Simulation summary

Task: estimate the LAK on r²SCAN geometries result for an O atom (bonded to 2 In and 1 Ga at 1.92 to 2.24 Å) in a-In-Ga-O (cation ratio In:Ga = 3:1) (defect-free, quenched sample 3) (remark: such values missed their lab check; a learned potential made the glass).
Answer: quadrupole coupling C_Q of ¹⁷O 2.60 MHz

Q: What does LAK give for V_O in a monoclinic-HfO₂(001) stack between TiN(111) electrodes (2.1 Å from the electrode's outer plane at interface 1, at a site bonded to 2 Hf + 1 Ti, 6.3×10¹³ per cm²) (remark: one site in one model; not checked against measurements)?
A: The formation energy at the electrode's Fermi level (against O2 molecules) is 5.78 eV, the scavenging energy to move this site's O into the electrode (negative if favourable) (on an inner site of the electrode's N, which is pushed towards the interface or into it) is 5.90 eV, the scavenging energy to move this site's O into the electrode (negative if favourable) (in a vacancy of N that the electrode already has) is 1.08 eV and the energy to move this site's O to the nearer interface (negative if favourable) is 0.62 eV.

Task: estimate the CCSD(T)//PBE0-D3(BJ) result for the gas-phase reaction TaCl4(OMe) → TaCl3(OMe) + Cl.
Answer: bond dissociation enthalpy at 298 K 377.9 kJ/mol

Task: estimate the scalar-relativistic PBE0 result for an isolated pair of neutral Cu and W atoms (lowest electronic state found, relative to the separate atoms) (remark: not checked against measurements; lacks spin-orbit coupling, which matters here).
Answer: interaction energy (1 Å apart) 146.9 eV, interaction energy (1.1 Å apart) 89.93 eV, interaction energy (1.2 Å apart) 55.39 eV, interaction energy (1.3 Å apart) 34.30 eV, interaction energy (1.4 Å apart) 21.26 eV and interaction energy (1.5 Å apart) 13.06 eV

Q: What does scalar-relativistic r²SCAN give for the N–Ar pair (neutral atoms, isolated) (lowest electronic state found)?
A: The energy of the next electron configuration found above the lowest (1.8 Å apart) is 0.01 eV.

Task: estimate the LAK with a full core hole on r²SCAN geometries result for an O atom (neighbours Ga at 1.84 Å (which has 3 O), Zn at 1.94 Å (4 O), Zn at 1.95 Å (4 O), Zn at 2.36 Å (5 O); 3.33 Å from the defect) at an O vacancy (charge 0; the missing O was bonded to 2 Ga and 3 Zn; nearest metals Zn at 1.7 Å, Ga at 1.7 Å, Ga at 2.3 Å, Zn at 2.4 Å and Zn at 2.5 Å) in a-InGaZnO₄ at a low density of 5.53 g/cm³ (remark: such values missed their lab check; a learned potential made the glass).
Answer: shift of the onset of the O K-edge absorption (relative to the same atom without the defect) -0.54 eV and shift of the centroid of the O K-edge absorption (relative to the same atom without the defect) 0.29 eV

Q: What does ωB97M-V//ωB97X-D3(BJ) give for the gas-phase dissociative ionization e⁻ + CH2SH → HSCH + H⁺ + 2 e⁻ (parent molecule: sulfanylmethyl radical) (remark: not checked against measurements)?
A: The thermochemical threshold energy at 0 K is 17.16 eV.

Task: estimate the PBEsol + Boltzmann transport result for iridium-terminated MnP-type IrSi(101) with an atomically flat, uncontaminated surface (cut with its top layer 0.21 Å above the next (Si) layer, primitive surface cell) (remark: the same calculation in r2SCAN missed its lab check on pure metals).
Answer: diffuseness 1 - p of electron scattering (share of drift momentum lost, 0 if specular) 0.689, added resistivity times thickness per surface of a thick film (averaged over current directions) 21.96 μΩ cm nm, added resistivity times thickness per surface of a thick film (current along [010]) 0.61 μΩ cm nm, added resistivity times thickness per surface of a thick film (current along [10-1]) 43.57 μΩ cm nm, diffuseness 1 - p of electron scattering (share of drift momentum lost, 0 if specular) (before relaxation) 0.678 and added resistivity times thickness per surface of a thick film (if it were fully diffuse) 31.89 μΩ cm nm

Q: What does PBE0-D3(BJ)//ωB97X-D3(BJ) give for the gas-phase dissociation EtC≡CEt → CH3CHCCCH2CH3 + H (parent molecule: 3-hexyne) (remark: not checked against measurements)?
A: The bond dissociation energy at 0 K is 3.48 eV.

Task: estimate the harmonic transition-state theory on optB88-vdW//rev-vdW-DF2 result for Mo(NH)Cl₂* decomposition to Mo(NH)Cl* + Cl* over Mo/N-terminated β-Mo₂N(001) (remark: the same calculation in rev-vdW-DF2 missed its lab check on barriers).
Answer: log10 of the forward rate constant in s⁻¹ (200 °C) 12.5, log10 of the forward rate constant in s⁻¹ (300 °C) 12.4, log10 of the forward rate constant in s⁻¹ (400 °C) 12.4 and log10 of the backward rate constant in s⁻¹ (300 °C, per site at unit coverages) 9.1

Q: What does detailed balance with unit sticking on rev-vdW-DF2 give for CH₃CHNCH₃ surface species on a RuAl(100) slab with aluminum termination (remark: this method missed its lab check on binding energies)?
A: The log10 of the desorption rate constant in s⁻¹ (200 °C) is 3.4, the log10 of the desorption rate constant in s⁻¹ (300 °C) is 5.9 and the log10 of the desorption rate constant in s⁻¹ (400 °C) is 7.7.

Q: What does r²SCAN give for S in place of an interfacial Al atom in the NiAl(110)/Ru(0001) coincidence cell (one solute atom per 0.93 nm², matched at 8:15 surface cells, rotated by 30°, Ru strained by -0.2% and -2.2%) (remark: not checked against measurements; an idealized interface, with no sites tried inside the Ru; the conductor would break within itself first)?
A: The free-surface segregation energy from a substitutional site in bulk NiAl (negative if bound) (solute on the NiAl fracture surface) is -2.12 eV.